| Crystal | Space group | Method | Result |
|---|---|---|---|
| BiCoSe | P213 | DFT-HSE06 | computed band gap 0.83 eV |
| rhombohedral Y₄P₂S(01-15) surface | R-3m | DFT-r2SCAN | surface energy 0.89 J/m2 |
| monoclinic NaYVWO₆ | P2₁ | r2SCAN+U | density 6.36 g/cm³; energy above competing phases 16 meV/atom |
| rhombohedral La₅Y₂Ga₇O₂₁ | R3 | DFT-r2SCAN | least principal strain coefficient in a field along the polar axis -1.0 pC/N; largest coupling of a shear thickness vibration 4.3 %; largest transverse coefficient e31,f of a clamped film 0.39 C/m²; largest harvesting figure e31,f²/ε 0.4 GPa |